Computed values

SevenNet-l3i5 (machine-learned potential) predicts that the (110) surface of tetragonal IrCr₅ (#123) (6.0 Å thick) has a specific surface energy of 3.09 J m-2.

PBEsol predicts that tetragonal Cu₂₃CrPd₈ (#123) has a density of states N(E) averaged over approximately EF ± 0.4 eV of 0.411 states/eV per atom, a near-EF spin polarization of 18.14 % and a largest single-site spin moment (m_max) of 2.937 μ_B.

r2SCAN gives hexagonal Pt₅Yb (#191) a length of lattice vector a of 5.317 Å, a lattice constant c of 4.391 Å, a ρ of 17.74 g/cc, an average nearest-neighbor distance of 2.734 Å and an average distance between Pt and its 6 nearest neighbours of 2.671 Å.

BEEF-vdW gives the (100) surface of tetragonal SnNiBaGe₂ (#107) (6.9 Å thick) a calculated VBM–CBM gap of 0.00 eV.

PBEsol gives the (100) surface of tetragonal PdCo₂Si₂ (#127) (13.2 Å thick) a specific surface energy of 2.49 J m-2.

LDA predicts that the (112̄0) surface of rhombohedral BiTlNaRb (#160) (10.6 Å thick) has a calculated VBM–CBM gap of 0.61 eV.

BLYP predicts that Pt3Ag5 (P4/mmm) (remark: doubtful: it includes the strain energy of another functional's geometry) has a heat of formation of 0.07 eV per atom.

OFR2 gives an As-on-Ge substitution (As_Ge) in tetragonal Pd₅YCaGe₂ (#123) (1 out of 8) a density of states N(E) averaged over approximately EF ± 0.4 eV of 0.461 states/eV per atom.

HSE06 predicts that the (101̄0) surface of hexagonal Zn₆Pt₃Ba₂ (#189) (6.8 Å thick) has a work function φ of 2.62 eV.

PBEsol gives the (100) surface of tetragonal SnNi₆Se₂ (#107) (3.6 Å thick) a work function φ of 4.60 eV.

r2SCAN+D3(BJ)-ATM predicts that a Te-on-I substitution (Te_I) in orthorhombic ZrIBr₂ (#38) (1 out of 8) has a substitutional energy of 0.56 eV.

HISS gives a Nb-on-Ta substitution (Nb_Ta) in hexagonal VWTa₂S₈ (#187) (1 out of 6) a largest single-site spin moment (m_max) of 1.210 μ_B.

LDA gives the (110) surface of tetragonal Ga₃Co₄Ge (#123) (4.0 Å thick) (remark: doubtful: it includes the strain energy of another functional's geometry) a specific surface energy of 1.98 J m-2.

vdW-DF3-opt2 gives the (001) surface of Al2GeO5 (Cmcm) (4.7 Å film) a calculated minimum direct band gap of 2.479 eV.

optB88-vdW predicts that cubic IrMoV₂ (#225) has a density of states N(E) averaged over approximately EF ± 0.4 eV of 1.234 states/eV per atom.

PBEsol predicts that a neutral Co vacancy (next to 4 Al, 4 Co, 3 Ni and 1 Pt) in Co4PtNiAl2 (C2/m) (32-atom cell) has a density of states N(E) averaged over approximately EF ± 0.4 eV of 1.096 states/eV per atom, a near-EF spin polarization of -52.41 %, a net magnetic moment of the simulation cell (spin only) of 21.03 μ_B and a largest single-site spin moment (m_max) of 1.406 μ_B.

HSE06 predicts that orthorhombic Cu₂BaTe₂ (#62) has a calculated VBM–CBM gap of 1.25 eV.

PBEsol gives neutral interstitial O (Oᵢ) in triclinic Au₁₃Pt₂ (#2) (simulation box of 30 atoms) a density of states N(E) averaged over approximately EF ± 0.4 eV of 0.357 states/eV per atom.

r2SCAN+rVV10 gives a Hf-on-Zr substitution (Hf_Zr) (15-fold site) in monoclinic CoZr₂Ge₂ (#12) (12.5% Hf-doped) a density of states N(E) averaged over approximately EF ± 0.4 eV of 0.622 states/eV per atom.

MS0 predicts that a neutral Mn-on-Sc antisite (Mn_Sc) in spinel MnSc₂S₄ (28-atom supercell, referenced to the pure elements) (remark: not the ground state; doubtful: it includes the strain energy of another functional's geometry) has a formation enthalpy of 3.85 eV.

LDA gives an isolated sheet of monoclinic MoWZrS₆ (#8) (1-layer slab) a CBM depth below vacuum of 6.08 eV.

r2SCAN predicts that the (100) surface of W4Mn (I4/m) (6.9 Å film) has a work function φ of 4.15 eV.

r2SCAN+rVV10 gives a vanadium-on-W substitution in monoclinic double perovskite WCoSr₂O₆ (1 out of 4) a net magnetic moment of the simulation cell (spin only) of 13 μ_B and a largest single-site spin moment (m_max) of 2.850 μ_B.

HSEsol predicts that Na4Lu4Se5S3 (Cm) (remark: doubtful: it includes the strain energy of another functional's geometry) has an E_mix (ref. NaLuSe₂ and NaLuS₂, both R3̄m) of 8.919 meV/atom.